r2SCAN+rVV10 gives the (0001) surface of TiNb2S6 (space group P63/mcm) a work function of 6.30 eV.
r2SCAN gives an InTm2Si2(201) slab (space group P4/mbm, No. 127) a work function of 3.97 eV.
r2SCAN gives a BiGa3Ni3(0001) slab (space group P-3m1, No. 164) (spin-restricted) a work function of 3.60 eV.
r2SCAN gives a Pd3La2Ge5(010) slab (space group Ibam, No. 72) a work function of 4.10 eV.
r2SCAN predicts that a NiSc3(110) slab (space group Pnma, No. 62) (spin-restricted) has a work function of 3.55 eV.
r2SCAN gives an Ag6V2C(0001) slab (space group P-3m1, No. 164) a work function of 4.29 eV.
r2SCAN predicts that an AlFe(103) slab (space group Imma, No. 74) has a work function of 3.72 eV.
r2SCAN gives a Pd3Sc(0001) slab (space group P63/mmc, No. 194) a work function of 4.53 eV.